Calculated properties

r2SCAN meta-GGA predicts that zinc-blende GaN in F-43m (at 600 K) has a cubic forces at classical thermal displacements percent of harmonic of 21, a four phonon percent of heat carrying phonons scattering of 18 and a tunnelling percent of conductivity of 1. r2SCAN meta-GGA gives Sr<sub>3</sub>Ga<sub>3</sub>Ge<sub>2</sub>TaO<sub>14</sub> in P321, No. 150 a largest longitudinal e of 0.36 C/m², a largest longitudinal d of 4.4 pC/N, a largest shear d of 8.8 pC/N, a size of hydrostatic d of 0.0 pC/N, a largest longitudinal g of 41.8 mV m/N and a largest thickness coupling k2 of 0.8 %. r²SCAN+rVV10 gives MoO<sub>2</sub>Cl<sub>2</sub>·H<sub>2</sub>O in Pmn2<sub>1</sub>, No. 31 a mean on site force constant (Mo) of 704 N/m, a mean on site force constant (O) of 404 N/m, a mean on site force constant (H) of 282 N/m and a mean on site force constant (Cl) of 94 N/m. r²SCAN and r²SCAN+rVV10 gives ordered Mg<sub>0.5</sub>Cd<sub>0.5</sub>Te in Pmn2<sub>1</sub>, No. 31 a largest Pockels coefficient of 4.06 pm/V, a largest n3r of 60.3 pm/V and a largest n3r over the permittivity along the field of 6.83 pm/V. r²SCAN+U predicts that RbMo(SO4)2 in P-3 (at 300 K) has a frequency below which heat is carried in 100 nm grains (50%) of 56 cm-1 and a frequency below which heat is carried in 100 nm grains (90%) of 313 cm-1. r2SCAN meta-GGA gives RuY<sub>3</sub>O<sub>7</sub> in C222<sub>1</sub>, No. 20 a highest phonon frequency of 778 cm-1, a mean phonon frequency of 338 cm-1, a Debye temperature of the mean phonon frequency of 649 K, a widest phonon gap of 0 cm-1, a zero point energy of 62.9 meV/atom and an isochoric specific heat at 298 K of 0.449 J/(g K). r²SCAN+U gives manganese dihydrogen diphosphate in C2/c, No. 15 a rms displacement along one axis at 0 K (Mn) of 0.046 Å, a rms displacement along one axis at 0 K (H) of 0.124 Å, a rms displacement along one axis at 0 K (P) of 0.043 Å and a rms displacement along one axis at 0 K (O) of 0.062 Å. r²SCAN + SOC predicts that negative charge carriers (e⁻) in SmRbS<sub>2</sub> in R-3m, No. 166 has a Seebeck coefficient at 600 K (doping 1e+18 per cm³) of -625 μV/K, a Seebeck coefficient at 600 K (doping 1e+19 per cm³) of -427 μV/K, a Seebeck coefficient at 600 K (doping 1e+20 per cm³) of -235 μV/K and a Seebeck coefficient at 600 K (doping 1e+21 per cm³) of -82 μV/K.